Simulation summary

[r2SCAN+SOC] CsAt2F (P4/mmm): valence spin splitting = 0.00 meV, valence spin splitting coefficient α = 0.00 eV Å, conduction spin splitting = 0.00 meV, conduction spin splitting coefficient α = 0.00 eV Å
[r2SCAN+rVV10] Ba2H2Po (I4/mmm): theoretical least direct gap with spin-orbit coupling = 1.15 eV